crystal	symmetry	system	method	remark	result
MgH6Cu3O6Cl2	No. 164	-	DFT-HSE06	-	calculated largest spacing between adjacent energy levels near the Fermi level 3.797 eV; calculated E_LUMO − E_HOMO 3.797 eV; highest spin magnetic moment among all atomic sites 0.768 μB
SrMg4La	No. 216	Zn-for-Mg substitution, 1 of 16 replaced	DFT-r2SCAN	-	cell parameter a 8.876 angstrom; average of the 6 shortest interatomic distances from the doping site 3.072 angstrom; change in cell volume per atom -2.094 %
Nb5Ge	No. 65	-	PET-OMat-S (machine-learned potential)	-	formation energy -0.16 eV/atom
ZrW4O12	I4/mmm	Nb substituting for W, 1 in 8	vdW-DF2	-	substitution energy -2.28 eV
TiAgF6	No. 2	neutral O interstitial, 32-atom supercell, elemental reference states	SevenNet-0 (machine-learned potential)	-	energy of formation 1.76 eV
Pd5SnTe2	No. 139	nanosheet, 2 monolayers	HISS	doubtful	workfunction 4.79 eV
Nb2MoNi	P4/mmm	Ti substituting for Nb, 1 in 16	SevenNet-l3i5 (machine-learned potential)	doubtful: the result may have an error that comes from the set-up or the analysis	substitution energy -0.59 eV
La2Ni2In	No. 127	(100) slab, slab thickness = 3.8 Å	DFT-r2SCAN	-	mean NN distance 2.518 angstrom; extent of the slab's atomic coordinates along the surface normal 3.025 angstrom; smallest interatomic separation 2.444 angstrom
ScBi2SbSe6	No. 8	nanosheet, 1L nanosheet	DFT (LDA)	-	hole effective mass mh* harmonically averaged over directions 0.663 m0
Ca4YSe5	I4/mmm	(100) surface, 8.2 Å film	DFT-r2SCAN	-	workfunction 2.41 eV
PtPdTe2Se2	No. 14	(010) slab, slab thickness = 16.3 Å	DFT-HSE06	-	workfunction 5.08 eV
Mg3PdAl3Ge2	No. 189	-	WC	-	formation energy -0.39 eV/atom
ordered Hf1.5Zr0.5C	No. 166	vanadium-for-Hf substitution, 1 of 12 replaced	BEEF-vdW	doubtful: it includes the strain energy of another functional's geometry	substitution energy 0.93 eV
Ta5VMo4	No. 123	(110) slab, slab thickness = 4.5 Å	DFT-PBEsol	-	workfunction 4.56 eV
ordered Ta0.125Nb0.875	No. 139	-	DFT-HSE06	-	calculated E_gap 0.00 eV
YNiCuZn	No. 160	neutral Zn-site vacancy, supercell size: 32 atoms	HISS	-	electronic DOS in a window of about ±0.4 eV centered on the Fermi energy 0.407 states/eV per atom